Computed values

[GGA-PBEsol] tetragonal CsF2(001) surface (I4/mmm), 7.1-Å-thick slab: density of states within about 0.2 eV of the Fermi energy = 1.873 states/eV per atom
[GGA-PBEsol] Bf-TiB(100) surface, 4.9-Å-thick slab: density of states within about 0.2 eV of the Fermi energy = 0.867 states/eV per atom
[GGA-PBEsol] SrNi2In2, (001) film, about 10 Å thick (on the ordered crystal's own axes): density of states within about 0.2 eV of the Fermi energy = 0.749 states/eV per atom
[optB88-vdW] tetragonal Mo5Al3(001) surface (I4/mcm), 11.1-Å-thick slab: density of states within about 0.2 eV of the Fermi energy = 0.732 states/eV per atom
[HISS] rhombohedral Zr6Mn7(10-11) surface (R-3m), 4.2-Å-thick slab: density of states within about 0.2 eV of the Fermi energy = 0.659 states/eV per atom
[GGA-PBEsol] orthorhombic Ba3Ge4(010) surface (Immm), 12.4-Å-thick slab: density of states within about 0.2 eV of the Fermi energy = 0.536 states/eV per atom
[GGA-PBEsol] Au3Ag6In2, (001)-oriented film, about 10 Å thick, orientation given in the ordered crystal's axes, with cobalt in place of the outermost silver: density of states within about 0.2 eV of the Fermi energy = 0.806 states/eV per atom, near-EF spin polarization = -61.45 %, highest spin moment of any atom = 1.497 μB
[vdW-DF-cx] 1T-TaS2 (P-3m1), 2D sheet, 5 layers thick: density of states within about 0.2 eV of the Fermi energy = 0.542 states/eV per atom
[r2SCAN+SOC] ZrAuIn (P-62m), (10-10) surface, 18.7 Å film: density of states within about 0.2 eV of the Fermi energy = 0.586 states/eV per atom
[HSE] epsilon-Ti2N(101) surface, 10.2-Å-thick slab: density of states within about 0.2 eV of the Fermi energy = 0.583 states/eV per atom
[GGA-PBEsol] Y3PtIn3Sn2, (10-10)-oriented film, about 13 Å thick, orientation given in the ordered crystal's axes, with lead in place of the outermost tin: density of states within about 0.2 eV of the Fermi energy = 0.347 states/eV per atom
[rev-vdW-DF2] tetragonal Mg5PdAg4(110) surface (P4/mmm), 9.2-Å-thick slab: density of states within about 0.2 eV of the Fermi energy = 0.426 states/eV per atom
[AM05] Sc3RuPd2 (P4/mmm): density of states within about 0.2 eV of the Fermi energy = 0.538 states/eV per atom
[optB88-vdW] triclinic IrTe2(001) surface, 8.5-Å-thick slab: density of states within about 0.2 eV of the Fermi energy = 0.730 states/eV per atom
[DFT-LDA] monoclinic IrPt2S6 (C2/m), 2D sheet, 1 layer thick: density of states within about 0.2 eV of the Fermi energy = 0.707 states/eV per atom
[TASK] FeB-type ZrGe: density of states within about 0.2 eV of the Fermi energy = 0.207 states/eV per atom
[HISS] MoSi2-type Au2Al(101) surface, 12.4-Å-thick slab: density of states within about 0.2 eV of the Fermi energy = 0.187 states/eV per atom
[HSE] SrCo2Ga2 (I4/mmm) (remark: doubtful: a missing or small moment may come from starting with too little spin, or none): density of states within about 0.2 eV of the Fermi energy = 0.253 states/eV per atom
[r2SCAN+rVV10] tetragonal Pt2NiCu3(001) surface (I41/amd), 5.5-Å-thick slab (remark: doubtful: the cells may be in different spin or electronic states, so their differences needn't come from the stated change): density of states within about 0.2 eV of the Fermi energy = 0.707 states/eV per atom
[GGA-PBEsol] orthorhombic Ta5W6Mo(001) surface (Immm), 6.8-Å-thick slab: density of states within about 0.2 eV of the Fermi energy = 0.982 states/eV per atom
[rev-vdW-DF2] RuPt2 (I4/mmm): density of states within about 0.2 eV of the Fermi energy = 1.458 states/eV per atom, Fermi-surface average of vF = 3.874 10⁵ m/s
[DFT-LDA] triclinic NbReS4 (P-1), 2D sheet, 2 layers thick: density of states within about 0.2 eV of the Fermi energy = 0.356 states/eV per atom
[r2SCAN+rVV10] monoclinic La2Ni3Si2(001) surface (C2/m), 11.9-Å-thick slab: density of states within about 0.2 eV of the Fermi energy = 0.661 states/eV per atom
[r2SCAN+SOC] tetragonal HfTaGe(100) surface (P4/nmm), 9.5-Å-thick slab: density of states within about 0.2 eV of the Fermi energy = 0.773 states/eV per atom
[DFT-LDA] HfIrGe (P63mc): density of states within about 0.2 eV of the Fermi energy = 0.616 states/eV per atom
[PBEsol+SOC] tetragonal Ta2MoMn(110) surface (P4/mmm), 4.4-Å-thick slab: density of states within about 0.2 eV of the Fermi energy = 1.192 states/eV per atom, highest spin moment of any atom = 2.357 μB, maximum absolute local orbital moment = 0.025 μB
[GGA-PBEsol] tetragonal BaIr2As2(100) surface (I4/mmm), 4.0-Å-thick slab: density of states within about 0.2 eV of the Fermi energy = 0.915 states/eV per atom
[DFT-LDA] trigonal U2PN2(10-11) surface (P-3m1), 11.6-Å-thick slab (remark: doubtful: the average over energy may be far from the value at the Fermi level itself, and can even change the other way): density of states within about 0.2 eV of the Fermi energy = 1.855 states/eV per atom
[vdW-DF-C09] Hf2PdCu2 (P4/mbm), (100) surface, 6.8 Å film: density of states within about 0.2 eV of the Fermi energy = 0.939 states/eV per atom
[HSE] orthorhombic PdZn5(110) surface (Amm2), 7.0-Å-thick slab: density of states within about 0.2 eV of the Fermi energy = 0.277 states/eV per atom
[SOGGA] rhombohedral PdNi3 (R-3m): density of states within about 0.2 eV of the Fermi energy = 1.642 states/eV per atom, Fermi-surface average of vF = 2.516 10⁵ m/s, near-EF spin polarization = -76.40 %, highest spin moment of any atom = 0.693 μB
[GGA-PBEsol] monoclinic Au8Ag3(100) surface (C2/m), 8.8-Å-thick slab: density of states within about 0.2 eV of the Fermi energy = 0.299 states/eV per atom